formula, space group, system, theory, remark, me* [m0]
ordered Sr2Mg0.5Zn0.5As2, Cm, -, PBEsol, -, 0.12
SnTeS4, Pmn21, "two-dimensional (2D) nanosheet, N = 2 layers", HSE06+D3(BJ), doubtful, 0.42
NaTaOCl4, C2/m, "sheet, 1 layer", HSE06+D3, doubtful, 0.97
BiMgBaH, P4/nmm, -, PBEsol, -, 0.31
VCuAg2Te4, P-42m, -, PBEsol, doubtful, 1.58
ordered Ga0.6Al0.4As0.4P0.6, F222, -, r2SCAN, -, 0.34
molybdenum(IV) telluride (MoTe2), P-6m2, "two-dimensional (2D) nanosheet, 1-layer-thick film", HSE06, -, 0.46
PdFr2Br6, Fm-3m, -, PBEsol, -, 0.59
ordered Sr0.8Ca0.2S, I4/mmm, -, optB88-vdW, doubtful, 0.44
ordered AlAs0.375P0.125Sb0.5, C2, -, r2SCAN, doubtful, 0.33
Na3H2I, Immm, -, HISS, -, 0.46
AuSrP, P213, -, PBEsol, -, 0.49
Li8TeSe3O16, P2, -, PBEsol, -, 0.76
SnInI3, R-3, -, SCAN, -, 0.56
Ti2Ga2O7, P21/c, -, r2SCAN, doubtful, 3.11
AgBi3O4Br2, Amm2, -, HSE06, -, 0.43